Computed values

Q: What does r2SCAN give for a near-interface interstitial H atom in the Si₃N₄-on-GaN(11̄00) stack (5.8 Å into the GaN from interface 2, bonded to 1 Ga + 1 N at charge +1, bonded to 3 Ga at charge -1) (remark: one site in one model; a metastable level in HSE06; the H stays a proton, with its electrons on the stack's own atoms; the same calculation in HSE06 missed its lab check)?
A: The transition level above valence band of GaN (0/-1) is 1.51 eV.

Q: What does HISS give for a Ga dangling bond (backed by three N) with added Br near the interface of SiO2 on the polar faces of GaN (0.7 Å into the GaN from interface 1, the Ga face, (0001), of GaN against SiO2) (remark: one site in one model; one charge is only metastable; a lower structure may be missing; the passivant doesn't stay bonded at the defect; the defect moves or rebonds away from this site; its depth differs with its charge; the same calculation in HSE06 missed its lab check)?
A: The transition level above valence band of GaN (-1/-2) is 4.81 eV.

Q: What does HSE06 give for an O vacancy with added H near the interface of Al2O3 on GaN(0001) (1.1 Å into the amorphous Al2O3 from interface 2, the N face, (000-1), of GaN against Al2O3) (remark: one site in one model; a metastable level; the passivant doesn't stay bonded at the defect; includes a wider rearrangement of the stack; its depth differs with its charge; this method missed its lab check)?
A: The transition level above valence band of GaN (+2/+1) is 0.54 eV and the transition level above valence band of GaN (0/-1) is 3.14 eV.

Task: estimate the HISS result for a near-interface interstitial H atom in the HfO₂-on-GaN(0001) stack (1.1 Å into the amorphous HfO2 from interface 1, the Ga face, (0001), of GaN against HfO2, bonded to 1 O at charge +1, bonded to 1 Ga + 1 Hf at charge -1) (remark: one site in one model; one charge is only metastable; the H stays a proton, with its electrons on the stack's own atoms; the same calculation in HSE06 missed its lab check).
Answer: transition level above valence band of GaN (+1/0) 5.91 eV